At the r2SCAN meta-GGA level, the rhombohedral I$_2$KTl (11$\bar{2}$0) surface in R$\bar{3}$m, #166 (12.3 Å film) shows a VBM depth below vacuum of 5.4 eV.